Calculated properties

formula  space group  system  functional  remark  result  lab value
VY$_{2}$PO$_{8}$  I$\bar{4}$m2  -  DFT-LDA  -  hole mass (harmonic mean over directions) 4.032 m_e  -
Sc2TaNbO8  P1  -  GGA-PBE  -  hole mass (harmonic mean over directions) 2.467 m_e; energy of mixing from ScTaO4 and ScNbO4 in the Pc structure 0.475 meV/atom  -
SnZnCdGeO$_{6}$  R3  -  GGA-PBEsol  doubtful: it relaxed to a cell whose proportions differ from the given one's by over 8%  hole mass (harmonic mean over directions) 2.254 m_e; energy of mixing from CdZnSn2O6 and CdZnGe2O6 in the R3 structure 4.923 meV/atom  -
InGaScY$_{3}$N$_{6}$  Cm  -  GGA-PBEsol  -  hole mass (harmonic mean over directions) 0.393 m_e  -
Ba2MoWO8  I-4  -  WC  doubtful  hole mass (harmonic mean over directions) 3.528 m_e  -
rhombohedral CrCl$_{3}$  R$\bar{3}$  2D sheet, 2 layers  r2SCAN+rVV10  -  hole mass (harmonic mean over directions) 2.561 m_e; largest spin moment on one atom 2.954 μB  -
PbSrS$_{2}$O$_{6}$  Pm  -  LAK  -  hole mass (harmonic mean over directions) 1.581 m_e  -
Sb$_{4}$S$_{3}$Te$_{3}$  Cm  -  PBE+D3(BJ)  doubtful: the gap is so narrow that the bands may be inverted  hole mass (harmonic mean over directions) 0.151 m_e  -
GeSe2  Fdd2  -  LAK  doubtful  hole mass (harmonic mean over directions) 3.876 m_e  -
BaSrZrTiO6  Pm  -  rev-vdW-DF2  -  hole mass (harmonic mean over directions) 1.376 m_e  -
SnPbSTe  R3m  -  r²SCAN  doubtful  hole mass (harmonic mean over directions) 0.125 m_e  -
Al$_{6}$As$_{2}$PSb$_{3}$  Cm  -  GGA-PBEsol  -  hole mass (harmonic mean over directions) 0.205 m_e; shear modulus (Hill average) 33.60 GPa; Young's modulus (Hill average) 85.46 GPa; highest zone-centre vibration of the computed cell 396.9 cm⁻¹; energy of mixing from Al2AsSb and Al2PSb in the R3m structure -0.532 meV/atom  -
BiSb$_{5}$Te$_{9}$  Cm  2D sheet, 1 layer  PBE+D3(BJ)  -  hole mass (harmonic mean over directions) 0.473 m_e  -
rubidium palladium platinum carbide Rb$_{4}$PdPtC$_{4}$  C2/m  -  GGA-PBEsol  doubtful  hole mass (harmonic mean over directions) 0.523 m_e  -
SnSiO$_{4}$  P2  -  optB88-vdW  doubtful  hole mass (harmonic mean over directions) 2.817 m_e  -
Sn$_{3}$Ge$_{5}$S$_{4}$Se$_{4}$  Pm  2D sheet, 2 layers  DFT-LDA  -  hole mass (harmonic mean over directions) 0.456 m_e  -
Mg3Sb2  Pn-3m  -  GGA-PBEsol  doubtful  hole mass (harmonic mean over directions) 0.334 m_e  Mg3Sb2 (P-3m1): hole mass 0.57 m_e (approximate)
TiHfZrGeO$_{8}$  Pm  -  PBE+U  -  hole mass (harmonic mean over directions) 2.946 m_e  -
Na$_{4}$SiGeS$_{4}$O$_{2}$  Cm  -  GGA-PBE  -  hole mass (harmonic mean over directions) 1.854 m_e; energy of mixing from Na4SiGeO6 and Na4SiGeS6 in the Cm structure -35.93 meV/atom  -
monoclinic Ge4SSeTe2  Pm  two-dimensional (2D) nanosheet, 2-layer  rev-vdW-DF2  -  hole mass (harmonic mean over directions) 0.257 m_e  -
magnesium cadmium chloride MgCd$_{2}$Cl$_{6}$  P$\bar{3}$1m  -  PBE+D3(BJ)  doubtful  hole mass (harmonic mean over directions) 1.897 m_e  -
In$_{2}$TeSe  Pmn2$_{1}$  -  GGA-PBE  -  hole mass (harmonic mean over directions) 0.552 m_e; energy of mixing from InSe and InTe in the Pnnm structure 10.57 meV/atom  -
rhombohedral SbI3  R-3  sheet, 2 layers  PBE+D3(BJ)  -  hole mass (harmonic mean over directions) 2.303 m_e  -
Mg$_{2}$PbI$_{3}$Br$_{3}$  Pm  -  PBE+D3(BJ)  -  hole mass (harmonic mean over directions) 1.426 m_e; energy of mixing from PbMg2I6 and PbMg2Br6 in the R3m structure 7.686 meV/atom  -